{"formula": "ZnSe incorporating 42% ZnS and 10^20.47 sodium atoms per cm³, grown at 1000 °C with anion share 0.22 under a hydrogen pressure of 10^0 bar and subsequently heat-treated at 450 °C", "xc": "VASP (PBEsol with hybrid band edges)", "remark": "hydrogen from H2 or its compound with the anion, whichever gives it the lower chemical potential", "log₁₀ of the concentration of compensating charges in cm⁻³": 19.32, "supersaturation expressed as a chemical potential difference [eV]": 0.432}
{"formula": "CuGaS2 co-doped with 10^19 cm⁻³ Be and 10^19.1 cm⁻³ Ge and grown at 600 °C with an anion share of 1 and a Cu share of 0.9", "xc": "VASP (PBEsol)", "log₁₀ of the concentration of compensating charges in cm⁻³": 17.97, "supersaturation expressed as a chemical potential difference [eV]": -0.213}
{"formula": "AlSb doped to 10^17.6 cm⁻³ with magnesium, grown at 540 °C in 10^−1 bar of hydrogen with the anion chemical potential a fraction 0.3 of the way from the anion-poor to the anion-rich limit, and subsequently annealed at 450 °C", "xc": "Our DFT code (r²SCAN)", "remark": "an upper limit", "log₁₀ of the concentration of compensating charges in cm⁻³": 12}
{"formula": "CuAlO2 with 10^16 magnesium dopant atoms per cubic centimetre, synthesized at 1100 °C with the anion share set to 1 and the copper share to 0.5", "xc": "VASP (PBEsol with hybrid band edges)", "log₁₀ of the concentration of compensating charges in cm⁻³": 18.17, "supersaturation expressed as a chemical potential difference [eV]": -1.28}
{"formula": "GaAs, doped with 10^18.2 cm⁻³ Be, grown at 600 °C with anion share 0.35", "xc": "HSE (33% exact exchange) defect energies in mass action", "remark": "an upper limit", "log₁₀ of the concentration of compensating charges in cm⁻³": 12}
{"formula": "ZnTe, doped with 10^17.25 cm⁻³ Cu, grown at 800 °C with anion share 0.85", "xc": "Our DFT code (r²SCAN)", "remark": "an upper limit", "log₁₀ of the concentration of compensating charges in cm⁻³": 12}
{"formula": "silicon (dopant: gallium, concentration: 10^18 atoms/cm³, growth temperature: 900 °C)", "xc": "HSE (25% exact exchange in Si, 33% in Ge) defect energies with mass action", "remark": "an upper limit", "log₁₀ of the concentration of compensating charges in cm⁻³": 12}
{"formula": "4H-SiC:Ga ([Ga] = 10^17 cm⁻³, growth temperature 1425 °C, anion share 0.8)", "xc": "HSE06 defect energies in mass action", "remark": "an upper limit", "log₁₀ of the concentration of compensating charges in cm⁻³": 12}